Simulation summary

rMGGAC run on C44H34N2O6 [P-1] finished: calculated minimum direct band gap = 1.162 eV